Calculations on trigonal SnBi4Te7 in P-3m1, no. 164 with DFT-LDA (remark: doubtful: the gap is so narrow that the bands may be inverted) yield a hole conductivity effective mass (directional harmonic mean) of 0.075 m_0. Calculations on rhombohedral MgZnSi2O6 in R3, no. 146 (ε_[11-20] = -3.6%, uniaxial) with PBE+D3(BJ) (remark: doubtful) yield a hole conductivity effective mass (directional harmonic mean) of 2.117 m_0. With GGA-PBE, we obtain for trigonal ZrSi7C8 in P3m1, no. 156 a hole conductivity effective mass (directional harmonic mean) of 0.892 m_0. Calculations on monoclinic Na2H3CO4F in P2_1/m, no. 11 (+2% (010) biaxial strain) with r²SCAN (remark: doubtful) yield a hole conductivity effective mass (directional harmonic mean) of 6.476 m_0. With GLLB-SC, we obtain for trigonal W3MoSe5Te3 in P3m1, no. 156 (under +3% shear between [11-20] and [0001]) (remark: doubtful) a hole conductivity effective mass (directional harmonic mean) of 0.754 m_0. With r²SCAN, we obtain for rhombohedral LuGa2AlSe6 in R3, no. 146 a hole conductivity effective mass (directional harmonic mean) of 0.795 m_0. Calculations on rhombohedral Sc2YInO6 in R3, no. 146 (+0.5% (0001) biaxial strain) with r²SCAN (remark: doubtful) yield a hole conductivity effective mass (directional harmonic mean) of 2.940 m_0. Calculations on orthorhombic Zr2TiSiO8 in Cmmm, no. 65 with r²SCAN yield a hole conductivity effective mass (directional harmonic mean) of 1.979 m_0, a shear modulus (VRH average) of 119.6 GPa and a Hill-averaged Young's modulus of 307.7 GPa.